Calculations on a surface Ti atom (bonded to 5 O, and to O of the adsorbate; 0.7 Å below the adsorbate-free surface's top heavy atom) beside intact adsorbed acetone on pristine (101) facet of anatase TiO$_2$ (coverage 0.86 per nm²) with PBEsol ΔSCF on r²SCAN+rVV10 geometries (remark: its calibration, in a metal, may not carry over; less sure for a transition metal in a compound) yield a Ti 2p3/2 binding energy (referenced to the vacuum level of the adsorbate-free surface, calibrated to one measured line) of 463.04 eV.

Calculations on a surface Ti atom (bonded to H and 7 Si, and to B of the adsorbate; level with the adsorbate-free surface's top heavy atom) beside intact adsorbed BH3 on clean C54-TiSi$_2$(001) slab (coverage 0.64 per nm²) with RPBE ΔSCF on r²SCAN+rVV10 geometries (remark: its lab check passed, but had no case like this; the thin slab distorts; the surface is metastable, as it has a lower form; its calibration, in a metal, may not carry over; a bond of the surface opens) yield a Ti 2p3/2 binding energy (referenced to the Fermi level, calibrated to one measured line) of 453.89 eV.

Calculations on a surface Ti atom (bonded to 5 N, and to N of the adsorbate; level with the adsorbate-free surface's top heavy atom; one of 2 alike) beside the adsorbed product of the step Zr(NMe2)4 → Zr(NMe2)3* + NMe2* on bare TiN (100) substrate (coverage 0.86 per nm²) with PBEsol ΔSCF on r²SCAN+rVV10 geometries (remark: its lab check passed, but had no case like this; the program warned about the relaxation's electronic state; its calibration, in a metal, may not carry over; the product may have lower forms) yield a Ti 2p3/2 binding energy (referenced to the Fermi level, calibrated to one measured line) of 454.72 eV.

Calculations on a Ti atom (bonded to 5 N at 2.06 to 2.12 Å; 2.2 Å from the defect's centre; 2.1 Å into the electrode from the electrode's outer plane) at an N vacancy (4.2 Å into the electrode from the electrode's outer plane) in a stack of monoclinic HfO2(010) between TiN(001) electrodes with PBEsol ΔSCF on r²SCAN geometries (remark: atoms' shifts narrowly missed their lab check; one small model of the interface; the stack has a lower, rebuilt form) yield a Ti 2p3/2 BE (vs. E$_F$, calibrated to one measured line) of 455.14 eV, a Ti 2p XPS chemical shift from the mean line of the electrode interior in the defect-free stack of -0.38 eV, a Ti 2p initial-state shift with respect to the average binding energy in the electrode interior of the defect-free stack of -0.45 eV and a screening contribution to the Ti 2p binding-energy shift, referenced to the average inside the electrode of the defect-free stack of 0.07 eV.

Calculations on a Ti atom (in C4H12O4Ti; bonded to 4 O, and to Cl of the surface) of reacted Ti(OMe)4 (turned into C4H12ClO4Ti (with Cl from the slab, on Si)) on Si(100)-(2×1) with the dangling bond of every dimer atom saturated by one Cl (coverage 0.85 per nm²) with HSE06 ΔSCF on r²SCAN+rVV10 geometries (remark: its lab check passed, but had no case like this; its calibration, in a metal, may not carry over; other products may be lower; less sure, as electrons probably drifted into a level that the hole pulls down; less sure for a transition metal in a compound) yield a Ti 2p3/2 binding energy (referenced to the vacuum level of the adsorbate-free surface, calibrated to one measured line) of 462.90 eV.